Simulation summary

With HSE06 ΔSCF, we obtain for a Si atom (bonded to 4 O at 1.61 to 1.62 Å; 3.6 Å from the defect's centre; 3.3 Å into the amorphous SiO2 from the other interface) at interstitial C (charge 0; 4.7 Å into the amorphous SiO2 from the interface) in a stack of SiO2 film on (11-20)-oriented 4H-SiC (remark: atoms' shifts narrowly missed their lab check; one small model of the interface; the frozen core made Si's shifts 12% too large in test molecules) a core-level Si 2p binding-energy shift (relative to the same atom without the defect) of 0.07 eV. With transition-state theory on PBEsol with r2SCAN+rVV10's prefactor, we obtain for a single Co adatom on Pt(111) under 1.5% of biaxial compression (remark: not checked against measurements) a rate per path of hopping in the easiest direction (25 °C) of 3.6e+08 s⁻¹, a rate per path of hopping in the easiest direction (100 °C) of 2.1e+09 s⁻¹, a rate per path of hopping in the easiest direction (250 °C) of 1.5e+10 s⁻¹ and a rate per path of hopping in the easiest direction (400 °C) of 4.5e+10 s⁻¹. Calculations on an ordered monolayer of the sulfonic acid C12H26O3S (R-SO3H → RSO3* + H*, R = dodecyl, H* on a surface anion) on bare GaN(10-10) (4.06 molecules per nm², 2 per cell) with rev-vdW-DF2 (remark: this kind of calculation missed its lab check) yield a monolayer thickness (from the uncoated surface's top atom to the molecules', not counting H) of 13.8 Å. With r2SCAN+rVV10, we obtain for an F atom (bonded to Mo; one of 3 alike) of intact adsorbed MoF6 on a-HfO2 (6.7 F/nm²) (coverage 0.84 per nm²) (remark: one small patch, and a learned potential made the glass; the surface is metastable, as it has a lower form; a bond of the surface opens) a bond length F-Mo of 1.85 Å and a height above the adsorbate-free surface's top heavy atom of -0.3 Å. Calculations on thermal ALD of CuAl2 on Al-terminated θ-CuAl2(001) from [Cu(Me-amd)]2, then Al(C2H5)3 (doses: 10 Pa for 2 s then 100 Pa for 10 s, with 5 s purges, Me-amd: N,N'-dimethylacetamidinate) with a mean-field microkinetic model on optB88-vdW//rev-vdW-DF2 (worse than guessing on published processes) (remark: this model missed its lab check; growth from the precursor alone may be false; the precursor already loosens a ligand as it lands; the model has no sink for the precursor's carbon, so any that stays limits growth; saturation is unsure, as dense layers rebuild the surface; no growth of CuAl2, with solid AlN favoured; that may be false, as this functional puts deposition too far uphill; the co-reactant alone keeps depositing its own metal) yield a net Al growth per cycle (400 °C) of 0.019 atoms/nm² and a net Cu growth per cycle (400 °C) of 0.011 atoms/nm². Calculations on Sb-doped α-Ga2O3 (space group R-3c), 1.56% Sb on the Ga sublattice, 6.5×10²⁰ cm⁻³ (periodic array of neutral dopants, at the undoped r2SCAN lattice, no spin-orbit coupling) with TASK on r2SCAN geometries (remark: not checked against measurements; one dopant per cell can't show mixed charge states) yield a number of free carriers per dopant in the host's bands of 0.00. With RPBE//rev-vdW-DF2, we obtain for (CH3)2NNH2* dissociation into N(CH3)2* and NH2* on Ru(0001) with 4.9 preadsorbed C2H5 per nm² (1.02 nm² cell) (remark: the layer has a lower arrangement that the search missed; the barrier may be too high, as the path starts above the reactants' lowest state; the search may have missed a lower arrangement of the layer) an energy of the transition state less that on the clean surface, both relative to the gas of 1.76 eV. Calculations on interstitial Be in Ta (Im-3m) with RPBE on r2SCAN geometries (remark: not checked against measurements) yield a solution energy (against bulk Be) of 2.41 eV. Calculations on an In atom (bonded to 6 O; 3.76 Å from the defect) at interstitial H (charge +1; as a hydroxyl; nearest metals Zn at 2.4 Å, In at 2.7 Å, In at 2.8 Å, In at 3.0 Å and In at 3.5 Å) in amorphous In-Zn oxide (In:Zn = 5:1) with LAK on r2SCAN geometries (remark: such values missed their lab check, which had only other elements; a learned potential made the glass) yield a quadrupole coupling C_Q of ¹¹⁵In of -279 MHz. With HSE, we obtain for Li replacing In (Li_In) in wurtzite indium nitride (with the pure elements as reservoirs) (remark: an unsure finite-size correction; not checked against measurements) a formation energy with Fermi level in mid gap of 1.77 eV, a most stable charge with Fermi level in mid gap of 2 e and a formation energy with Fermi level at valence band top (charge +2) of 1.09 eV. Calculations on the solution-phase reaction H2O2 + Hf(OH)3(NHHfF3) → HfF3(OOH) + Hf(OH)3(NH2) (solvent: water) (undissociated molecules at 1 mol/L in pure water, no explicit solvent) with DLPNO-CCSD(T)/CBS//B3LYP-D4 plus ωB97M-V/SMD solvation (remark: checked against only a few measurements) yield a Gibbs energy of reaction at 25 °C of -59.7 kJ/mol. With r²SCAN, we obtain for an O atom (bonded to 2 In and 1 Ga; 3.54 Å from the defect) at interstitial H (charge +1; as a hydroxyl; nearest metals Ga at 2.4 Å, Ga at 2.5 Å, Ga at 2.5 Å, Zn at 2.6 Å and In at 3.1 Å) in amorphous In-Ga-Zn oxide (In:Ga:Zn = 1:3:2) (remark: not checked against measurements; a learned potential made the glass; without the cell's charged background, about 0.2 eV higher per unit of positive charge; with the core hole its sign may differ) an initial-state O 1s binding-energy shift (relative to its element's mean in the defect-free film) of 0.46 eV and an initial-state O 1s binding-energy shift (relative to the same atom without the defect) of 0.12 eV. Calculations on a Zn atom (bonded to 4 O; to 5 O without the defect; 2.85 Å from the defect) at an O vacancy (charge +2; the missing O was bonded to 1 Ga and 3 Zn; nearest metals Ga at 2.2 Å, Zn at 2.7 Å, Zn at 2.8 Å, Zn at 2.8 Å and Zn at 3.1 Å) in Ga-Zn-O in the amorphous phase (Ga:Zn at. ratio 1:1) with HSE06 on r2SCAN geometries (remark: such values missed their lab check; a learned potential made the glass; includes a lasting rearrangement of the glass) yield a quadrupole coupling C_Q of ⁶⁷Zn of -28.3 MHz. Calculations on an O atom (bonded to H and C, and to La of the surface; donating an H bond to O) of intact adsorbed hexafluoroacetylacetone (enol) on hydroxylated (0001) slab of hexagonal La2O3 (OH coverage: 10.0 nm⁻²) (coverage 0.83 per nm²) with r2SCAN ΔSCF on r2SCAN+rVV10 geometries (remark: not checked against measurements; one of several forms of this termination; the surface is metastable, as it has a lower form; a bond of the surface opens; a little less sure, as it converged slowly) yield a core-level O 1s binding-energy shift (relative to O bonded to H and C in gaseous Hhfac) of -4.21 eV and a final-state (screening) part of the O 1s shift (relative to O bonded to H and C in gaseous Hhfac) of -1.19 eV. Calculations on a normal As–As bond in the vicinity of the GaAs(001)/Al2O3 interface (GaAs with As termination) (1.0 Å into the GaAs from interface 1, the upper As-terminated (001) face of GaAs against Al2O3, at a site bonded to 1 As + 2 Ga) with r²SCAN (remark: one site in one model; one charge is only metastable; the same calculation in HSE06 missed its lab check) yield a transition level above valence band of GaAs (0/-1) of 1.24 eV. Calculations on one Al adatom at the triangular-microfaceted B step of the Re(0001) surface with r2SCAN+rVV10 yield a distance to the nearest Re atom (at the step's foot) of 2.61 Å and a magnitude of its Hirshfeld spin moment (at the step's foot) of 0.00 μB. With ωB97X-D3(BJ), we obtain for the product complex of the gas-phase ligand exchange Cu(iPr-amd) + SiH(CH3)3 → CuH + Si(CH3)3(N(C(CH3)(NCH(CH3)2))(CH(CH3)2)) (singlet; iPr-amd: N,N'-diisopropylacetamidinate) an entropy at 298 K and 1 bar relative to the separated reactants of -187.8 J/(mol K) and a total Hirshfeld charge on the first reactant's atoms of 0.16 e. Calculations on an O atom (bonded to 2 In and 1 Ga; to 3 In and 1 Ga without the defect; 3.23 Å from the defect) at interstitial H (charge -1; as a hydroxyl; nearest metals In at 2.4 Å, In at 2.7 Å, In at 2.7 Å, In at 3.0 Å and Ga at 3.2 Å) in amorphous 3:1:1 indium-gallium-zinc oxide with HSE06 on r2SCAN geometries (remark: such values missed their lab check; a learned potential made the glass; the structure isn't a minimum in HSE06; it may ionize in a larger cell; metals trap two of the electrons, and in HSE06 such forms are almost never as stable as charge +1) yield a quadrupole coupling C_Q of ¹⁷O of 6.15 MHz. Calculations on an Al atom (bonded to 3 C, and to O of the surface) of intact adsorbed AlEt3 on bare MgO(100) (coverage 0.71 per nm²) with r2SCAN on r2SCAN+rVV10 geometries yield a Bader charge of Al (ground state) of 2.31 e, a Bader charge of Al (with the core hole, counting its charge) of 2.35 e and an adsorbate's gain of Bader electrons with the core hole (which overstates the charge transfer) of 0.20. With r²SCAN, we obtain for interstitial H at the coincidence interface of Al3Sc(111) with N-terminated wurtzite AlN(000-1) (one solute atom per 1.16 nm², matched at 4:13 surface cells, rotated by 13.9°, AlN strained by 3.2% and 3.2%) (remark: not checked against measurements; an idealized interface, with no sites tried inside the AlN) a segregation energy from an interstitial site in bulk Al3Sc (negative if bound) (most stable site) of -1.03 eV. With harmonic transition-state theory on r2SCAN+rVV10//rev-vdW-DF2, we obtain for SiBrCl_ad → SiBr_ad + Cl_ad on the (010) facet of ScSi terminated by both Sc and Si (axis lengths c < a < b) (remark: the same calculation in rev-vdW-DF2 missed its lab check on barriers; an adsorbate has partly split; the barrier may be far too high, as the path may not begin at the reactant's lowest pose; the saddle is mainly another motion than the bond's breaking) a log10 of the backward rate constant in s⁻¹ (300 °C, per site at unit coverages) of -5.2. Calculations on an O atom (neighbours Ga at 1.83 Å (which has 4 O), Ga at 1.87 Å (4 O), Zn at 2.04 Å (5 O); 2.43 Å from the defect) at interstitial H (charge -1; as H on metal; nearest metals Ga at 1.5 Å, Zn at 2.2 Å, Ga at 2.7 Å, Ga at 3.0 Å and Ga at 3.3 Å) in Ga-Zn-O in the amorphous phase (Ga:Zn at. ratio 5:1) with HSE06 ΔSCF on r2SCAN geometries (remark: not checked against measurements; a learned potential made the glass; usually not the lowest form at this charge; includes a lasting rearrangement of the glass; without the cell's charged background, about 0.2 eV higher per unit of positive charge) yield a core-level O 1s binding-energy shift (relative to its element's mean in the defect-free film) of -0.22 eV. With r2SCAN ΔSCF on r2SCAN+rVV10 geometries, we obtain for a C atom (bonded to O and Co, and to N of the surface; one of 2 alike) of intact adsorbed CoCp(CO)2 on beta-Si3N4 (0001) (clean surface) (coverage 0.67 per nm²) (remark: its lab check passed, but had no case like this; the surface is metastable, as it has a lower form; less sure, as electrons probably drifted into a level that the hole pulls down) a core-level C 1s binding energy (from the vacuum level of the adsorbate-free surface, calibrated to one measured line) of 292.73 eV. With ωB97M-V/SMD//B3LYP-D4, we obtain for the aqueous cleavage of the Si-O bond of Si(OH)3-OGe(OH)3 (a cluster model of SiGe's oxide) by two HF (3 further explicit waters, etchant at 1 mol/L, its parts already together, associative path) (remark: this method missed its lab check; a lower path may exist) a gas-phase electronic part of the Gibbs energy barrier at 25 °C of -27.7 kJ/mol, a continuum solvation part of the Gibbs energy barrier at 25 °C of -3.4 kJ/mol, a zero-point part of the Gibbs energy barrier at 25 °C of 17.7 kJ/mol, a thermal enthalpy part of the Gibbs energy barrier at 25 °C of -6.0 kJ/mol and an entropic (-TΔS) part of the Gibbs energy barrier at 25 °C of 70.4 kJ/mol. With r²SCAN, we obtain for an O atom (bonded to 1 Ga and 2 Zn at 1.82 to 1.89 Å) (the higher in coupling of 2 such) in amorphous 1:1:2 indium-gallium-zinc oxide (defect-free, quenched sample 7) (remark: such values missed their lab check; a learned potential made the glass) a quadrupole coupling C_Q of ¹⁷O of 5.65 MHz and a field-gradient asymmetry η of 0.67. With r²SCAN, we obtain for Pd at the coincidence interface of Mo(110) with bcc Ta(110) (one solute atom per 0.63 nm², matched at 9:8 surface cells, rotated by 19.5°, Ta strained by 1.1% and 1.1%) (remark: not checked against measurements; an idealized interface, with no sites tried inside the Ta; an atom of the conductor has entered the other material) a free-surface segregation energy from a substitutional site in bulk Mo (negative if bound) (solute on the Mo fracture surface) of -2.42 eV. With RPBE//r2SCAN+rVV10, we obtain for the removal of one surface atom as NO(g) on initially bare cubic TaN(100), after replacing 2.6 N per nm² by 2 O each (0.77 nm² cell) (remark: not checked against measurements; a rebuilt layer, which a real surface needn't reach; an upper bound; r2SCAN+rVV10's magnetism here may be an artefact; the starting surface has a lower form) a removal energy (at the easiest site found, with any ligands taken from the surface) of 6.70 eV. Calculations on vacancy-compensated Mg-doped Pca2₁ HfO2, Mg on 6.25% of cation sites and vacancies on 3.12% of O sites ((111) film at +2% biaxial strain, one quasi-random Hf30Mg2O62 cell, uniform polarization reversal with oxygen crossing the cation planes, through Pbcm) with r²SCAN (remark: the same calculation in r2SCAN+rVV10 missed its lab check; real films switch at far lower fields) yield an intrinsic coercive field from the path's steepest slope (forward) of 23.5 MV/cm and an intrinsic coercive field from the path's steepest slope (backward) of 17.6 MV/cm. Calculations on an ordinary Al–O bond near the interface between the Al2O3 film and the Ge(001) surface (0.9 Å into the amorphous Al2O3 from interface 1, the upper (001) face of Ge against Al2O3, total charge 0, reaction: Al-O + HF → Al-F + H-O) with RPBE (remark: one path at one site in one model; the end is hardly a minimum; not checked against measurements) yield a reaction energy (final less initial state) of 1.03 eV. Calculations on a Cl atom (bonded to Si; one of 2 alike) of intact adsorbed SiHCl3 on ZnO(0001) (wurtzite, hydroxylated, 5.6 bridging OH/nm²) (coverage 0.92 per nm²) with r2SCAN ΔSCF on r2SCAN+rVV10 geometries (remark: not checked against measurements; the slab has an unscreened polarization field; at best metastable, as a reacted form is lower; a bond of the surface opens) yield a core-level Cl 2p3/2 binding-energy shift (relative to Cl bonded to Si in gaseous SiHCl3) of -4.00 eV, an initial-state part of the Cl 2p3/2 shift (relative to Cl bonded to Si in gaseous SiHCl3) of -2.26 eV and a final-state (screening) part of the Cl 2p3/2 shift (relative to Cl bonded to Si in gaseous SiHCl3) of -1.74 eV. With r2SCAN with HSE06 band edges, we obtain for Gd replacing Zn (Gd_Zn) in ordered Mg0.25Zn0.75Se (P-43m) (an ordered alloy, with the pure elements as reservoirs) (remark: the guest's 4f shell is frozen; not checked against measurements) a formation energy with Fermi level in mid gap of -2.01 eV and a most stable charge with Fermi level in mid gap of 1 e. With r2SCAN ΔSCF on r2SCAN+rVV10 geometries, we obtain for a C atom (in C5H2F5O2; bonded to O and 2 C, and to N of the surface) of reacted hexafluoroacetylacetone (enol) (split into C5H2F5O2 (on Al and N) and F (on Al)) on clean (10-10) surface of AlN (coverage 1.08 per nm²) (remark: its lab check passed, but had no case like this; other products may be lower) a core-level C 1s binding energy (from the vacuum level of the adsorbate-free surface, calibrated to one measured line) of 293.01 eV.